DFT results

[HSE03] cubic Ti3Pt [Pm-3n], Ge incorporated on the Ti sublattice (Ge_Ti), 1 in 24: DOS within ~0.4 eV of E_F = 0.859 states/eV per atom
[SevenNet-0 (machine-learned potential)] orthorhombic MnV2Co6Ge3 [Immm]: average volume per atom = 12.0 A^3/atom
[GGA-PBEsol] Cs4ZnAs2 [R-3m]: reciprocal of the direction-averaged inverse hole effective mass = 1.056 m_0, Voigt–Reuss–Hill shear modulus = 6.04 GPa, E_Hill = 15.74 GPa, C11 = 22.68 GPa, C12 = 9.50 GPa
[SCAN+rVV10] tetragonal MgYSn2(100) surface [I4/mmm], 9.0 Å film: work function φ = 3.53 eV
[LDA] Al2C [P-3m1]: DOS within ~0.2 eV of E_F = 0.146 states/eV per atom
[HSE] tetragonal La2Pd5Zn2 [P4/mmm], neutral Zn vacancy defect (Vac_Zn), 36-atom cell: DOS within ~0.4 eV of E_F = 0.368 states/eV per atom
[r²SCAN] monoclinic Mn3In2Al [P2/m]: magnetic moment per atom = 1.77 μB per atom
[GGA-PBEsol] InGaAl10Sb2As10 [Fmm2]: CBM effective mass = 0.20 m_0